First-principles data

BeCdGe2As4 in I-4; r2SCAN+rVV10; net magnetic moment: 0.0 μB/atom
MnAlCl6 in C2, #5; r2SCAN+rVV10 (remark: the magnetic order is undecided); net magnetic moment: 0.5 μB/atom
Mg3Ti9O20 in Cm, #8; r2SCAN meta-GGA; net magnetic moment: 0.1 μB/atom
C4O2S4 in P21/c, #14; r2SCAN+rVV10; net magnetic moment: 0.0 μB/atom
Co2Ta9S6 in P-62m, #189; r2SCAN meta-GGA; net magnetic moment: 0.0 μB/atom
Sr2Ta2O7 in Cmcm, #63; r2SCAN meta-GGA; net magnetic moment: 0.0 μB/atom
Sm2CoGa8 in P4/mmm; DFT (PBEsol) (remark: 4f moments left out); net magnetic moment: 0.0 μB/atom
Hf4PdCu in P4/mmm, #123; r2SCAN meta-GGA; net magnetic moment: 0.0 μB/atom